LaTaN2 (space group R-3m, #166), (10-14) surface
functional: DFT-r2SCAN
workfunction: 1.83 eV

Fe2GaB2 (space group Cmmm, #65), (010) surface
functional: DFT-r2SCAN
workfunction: 4.76 eV

Tc3RuO (space group P-3m1), (0001) surface
functional: DFT-r2SCAN
workfunction: 6.92 eV

Ti2TcAl (space group Cmcm), (010) surface
functional: DFT-r2SCAN
workfunction: 4.76 eV

YHf2Re6 (space group I41/amd, #141), (112) surface
functional: DFT-r2SCAN
workfunction: 4.22 eV

Na6Bi2O (space group R-3, #148), (10-14) surface
functional: r2SCAN+rVV10
workfunction: 2.40 eV

CsCl-type ZrOs, (100) surface
functional: DFT-r2SCAN
workfunction: 3.39 eV

HfSb2 (space group I4/mcm), (310) surface
functional: r2SCAN+rVV10
workfunction: 4.96 eV